First-principles data

Crystal	Symmetry	Theory	Remark	Result
SnBi₄S₇	P3̄m1	LDA	-	V/N 24.2 Å³ per atom
NbAu₅	Cmmm	PBEsol	-	bulk modulus K 179 GPa
YSeF	P6₃mc	PBEsol	-	lowest optical-branch frequency at the BZ center (negative for an imaginary mode) 44.02 cm⁻¹; average high-frequency dielectric constant 5.273; orientationally averaged refractive index in the long-wavelength limit 2.296; ne − no 0.078
ordered BaSn₀.₅Ge₀.₅	Amm2	r2SCAN+SOC	doubtful: it includes the strain energy of another functional's geometry	formation energy from the elements -0.77 eV/atom
MgLaLuSiO₆	R3	r2SCAN+D4	-	lowest optical-branch frequency at the BZ center (negative for an imaginary mode) 108.2 cm⁻¹; average high-frequency dielectric constant 4.069; orientationally averaged refractive index in the long-wavelength limit 2.017; ne − no -0.029
Sc₂O₂Te	P3̄m1	HSE06	doubtful	computed smallest direct gap 1.158 eV
NaH₂N	Pmmn	r2SCAN	-	static k value 18.6
Sc₂AsPO₆	R3m	optB88-vdW	-	V/N 14.5 Å³ per atom
In2PAs	P3m1	HISS	-	computed band gap Eg 1.29 eV
ordered Al₀.₇₅Ga₀.₂₅O	C2	HSE06	-	computed band gap Eg 3.19 eV
MgIrAgIn	F4̄3m	PBEsol	-	bulk modulus K 130 GPa
Fe₅Al₂	R3̄m	PBEsol+SOC	-	net spin moment 1.43 μB/atom